Calculated properties

Formula  Symmetry  System  Theory  Remark  Result
CsCl-type RuSi  -  Fe dopant on a Si site, 1/16 substitution  r2SCAN  -  lattice parameter along the a axis 2.916 angstrom; mean distance between the dopant and its 8 nearest neighbours 2.564 angstrom; relative variation of the volume per atom 0.248 %
(10-10)-oriented VIrGa surface  P-62m, no. 189  6.2 Å thick  r2SCAN  -  mean nearest-neighbour distance 2.517 angstrom; distance between the top and bottom atomic planes of the slab 4.329 angstrom; closest atom–atom distance 2.464 angstrom
Cr3Si-type Nb3Pt  -  Ni dopant on a Pt site, 1/8 substitution  HSE06  -  DOS within ~0.4 eV of EF 0.839 states/eV per atom
(111)-oriented Mg6In2N surface  Fm-3m, no. 225  15.3 Å thick  r2SCAN  -  surface formation energy 0.6 J m⁻²
beta-MoGe2  I4/mmm  Cd substituting for Ge, 10% Cd  r2SCAN  -  DOS within ~0.4 eV of EF 0.382 states/eV per atom
Sc3Se  Pnma, no. 62  In dopant on a Sc site (14-fold site), 1/24 substitution  r2SCAN+SOC  doubtful: it includes the strain energy of another functional's geometry  substitution energy 0.0 eV
(11-20)-oriented PtPdNi2 surface  R-3m, no. 166  5.3 Å thick  PBEsol  -  net spin moment 0.5 μ_B/atom
(110)-oriented Sr2Rh3Sb4 surface  Fmmm, no. 69  10.3 Å thick  PBEsol  -  DOS within ~0.2 eV of EF 0.506 states/eV per atom
W4Mo3  R3m, no. 160  neutral W vacancy (next to 5 Mo and 3 W), 28-atom supercell  HSE06  -  DOS within ~0.4 eV of EF 0.413 states/eV per atom
Cu5Si2S7  P1, no. 1  As dopant on a Si site, 1/4 substitution  r2SCAN  -  DOS within ~0.4 eV of EF 0.384 states/eV per atom
Ti3Cu2Ga  P4/mmm  -  PET-MAD-S 1.6 (machine-learned potential)  -  lowest zone-center optical phonon frequency (negative if imaginary) 100.5 cm^-1
AgAl  P21/m  (001) surface, 13.3 Å film  HSE06  doubtful: it includes the strain energy of another functional's geometry  surface formation energy 0.9 J m⁻²
GeBi3O7  C2221, no. 20  -  r2SCAN  -  volume per atom 14 Å³/atom
Sc10Bi5Sb3Te2  Amm2, no. 38  -  r2SCAN  -  ρ 6.661 g/cm^3; mean nearest-neighbour distance 2.952 angstrom; lattice parameter along the a axis 5.952 angstrom; lattice parameter b 5.952 angstrom; unit cell dimension c 29.77 angstrom; average nearest-neighbor distance around Bi (CN = 6) 2.983 angstrom
(010)-oriented Sc7Rh2Se2 surface  Imm2, no. 44  21.0 Å thick  HISS  -  calculated band gap 0.0 eV
LiH3Se2O6  P1  -  HSE06  -  lattice parameter along the a axis 5.489 angstrom; lattice parameter b 6.196 angstrom; unit cell dimension c 8.383 angstrom